Calculated properties

According to BLYP, dicopper selenide (Cu₂Se) (Pn3̄m) has a highest Γ-point phonon frequency of the simulation cell of 302.2 cm⁻¹.